Computed values

Al₃CdLa₄ [C2/m, monoclinic] by GGA-PBEsol -> volume 26.0 Å³/atom
BeGeNa₂O₄ [I4̄, tetragonal] by GGA-PBEsol -> volume 11.2 Å³/atom
Hf₃Nb₂O₁₀ [R3̄m, rhombohedral] by GGA-PBEsol -> volume 10.4 Å³/atom
As₂La₂Ni₂SiSn [P4mm, tetragonal] by r²SCAN -> volume 21.7 Å³/atom
C₁₂H₈N₂Te₄ [P1̄, triclinic] by rVV10 -> volume 13.2 Å³/atom
Al₅In₂P₅Sb₂ [R3m, rhombohedral], -1.5% axial strain in the [112̄0] direction by GGA-PBEsol -> volume 24.0 Å³/atom
Cd₄SeTe₄Zn [R3m, rhombohedral] by Stillinger-Weber (force field) -> volume 31.5 Å³/atom
Pd2AgCu3 [P4/mmm] by r²SCAN -> volume 13.6 Å³/atom
HgTe₃Zn₂ [Cc, monoclinic] by HSE -> volume 30.9 Å³/atom
Pr2Zr2O5S2 [I4/mmm], at 10 GPa by r²SCAN -> volume 16.4 Å³/atom
Ti2CrSi6 [C222] by r²SCAN -> volume 13.2 Å³/atom
Ge₂Sc [Cmcm, orthorhombic], biaxially strained by -1.6% in the (001) plane by GGA-PBEsol -> volume 17.4 Å³/atom
C₃SiTaV [P3m1, trigonal] by SCAN -> volume 11.9 Å³/atom
L10 AlTi by BLYP -> volume 16.9 Å³/atom
Ga₂In₅PSb₆ [R3m, rhombohedral], biaxially strained by +2% in the (0001) plane by MACE-MPA-0+D3(BJ) (machine-learned potential) -> volume 32.5 Å³/atom
Ge₂SSe₃Sn₂ [Cmmm, orthorhombic] by r²SCAN -> volume 24.1 Å³/atom